Within DFT-r2SCAN, Zn substituting for Sc (ZnSc) (next to 2 Se and 4 Te) in Ge2Sc2SeTe4 in Cm (1 of 8 replaced) is found to have a substitution energy of 3.1 eV.
Within DFT (LDA), P substituting for Si (PSi) (next to 4 Ge) in Ge2Si3 in C2/m (1 of 18 replaced) (remark: doubtful) is found to have a substitution energy of 0.3 eV.
Ga substituting for Al (GaAl) in NaAlSi in P4/nmm (+0.75% biaxial strain in the (001) plane, 1/8 doping) was studied in BLYP (remark: doubtful: it includes the strain energy of another functional's geometry), where its substitution energy equals 0.6 eV.
Within SCAN, N substituting for Se (NSe) in 1T-HfSe2 (1 of 18 replaced) (remark: doubtful: it includes the strain energy of another functional's geometry) is found to have a substitution energy of 0.4 eV.
Within DFT-PBE, Ni substituting for Co (NiCo) in TiNbCo4 in F-43m (1 of 16 replaced) is found to have a substitution energy of 0.0 eV.
P substituting for S (site 1 of 2) in 3R-WS2 in R3m (1 in 24) was studied in DFT (LDA) (remark: doubtful: it includes the strain energy of another functional's geometry), where its substitution energy equals 2.0 eV.
Within rev-vdW-DF2, Cd substituting for In (CdIn) in InGa3S4 in P3m1 (1 of 4 replaced) (remark: doubtful: it includes the strain energy of another functional's geometry) is found to have a substitution energy of 1.1 eV.
Within DFT-PBEsol, P substituting for Ge (PGe) (site 1 of 2) in Si3CGe2 in P3m1 (1 of 8 replaced) is found to have a substitution energy of -0.5 eV.
In substituting for Ga (site 1 of 4) in Ga4TeSe2S in P3m1 (1 in 16) was studied in DFT (LDA) (remark: doubtful: it includes the strain energy of another functional's geometry), where its substitution energy equals 0.4 eV.
Within DFT-PBE, Sb substituting for Sn (site 1 of 2) in MgCdSn2O6 in R3 (1 in 8) (remark: doubtful: it includes the strain energy of another functional's geometry) is found to have a substitution energy of 1.6 eV.
I substituting for Te (ITe) in MnTe in Cmcm (1 of 16 replaced) was studied in DFT-PBEsol, where its substitution energy equals 0.3 eV.
Within PET-OMat-S (machine-learned potential), Sb substituting for Zr (SbZr) in Sr2ZrTiO6 in I4/m (1 of 4 replaced) is found to have a substitution energy of 6.4 eV.
Within DFT (LDA), Si substituting for In (SiIn) in InAlPAs in R3m (1 of 7 replaced) is found to have a substitution energy of 0.7 eV.
Ge substituting for Ga (GeGa) in zinc-blende GaAs (1 of 16 replaced) was studied in DFT-PBE (remark: doubtful), where its substitution energy equals 1.2 eV.
Au substituting for Ga in Sr2In2GaPb in P3m1 (1 in 4) was studied in PBE+D3 (remark: doubtful: it includes the strain energy of another functional's geometry), where its substitution energy equals -1.0 eV.
Within DFT-r2SCAN, Cd substituting for Al (CdAl) in RuCuAl2 in P4/mmm (1 of 16 replaced) is found to have a substitution energy of 1.9 eV.
Within WC, Mg substituting for Sn (MgSn) (site 2 of 4) in Sn5GeSi10 in P2 (1 of 10 replaced) (remark: doubtful: it includes the strain energy of another functional's geometry) is found to have a substitution energy of 1.1 eV.
Cl substituting for O (next to 1 Ta) in Ba2ScTaO6 in P4/mmm (1 in 24) was studied in DFT-PBE, where its substitution energy equals 3.4 eV.
Within MACE-MPA-0 (machine-learned potential), C substituting for N (site 3 of 4) in Ga3AlN4 in P3m1 (1 in 16) is found to have a substitution energy of 2.6 eV.
Zn substituting for Ge (ZnGe) in TiGeSi in F222 (1 of 12 replaced) was studied in MACE-MPA-0 (machine-learned potential), where its substitution energy equals 0.5 eV.
Ta substituting for Nb in NbSi2 in P3112 (1 in 9) was studied in PET-OMat-S (machine-learned potential), where its substitution energy equals 0.2 eV.
Within MACE-MPA-0 (machine-learned potential), Sc substituting for Zr (ScZr) in ZrTa2C3 in P-3m1 (1 of 4 replaced) is found to have a substitution energy of 0.1 eV.
Within PBE+D3(BJ), Br substituting for Se (BrSe) in MoSeTe in P-6m2 (1 of 8 replaced) is found to have a substitution energy of 1.0 eV.
Hf substituting for Ta (HfTa) in Ta2Nb3N5 in P-6m2 (1 of 8 replaced) was studied in DFT-r2SCAN (remark: doubtful), where its substitution energy equals -0.1 eV.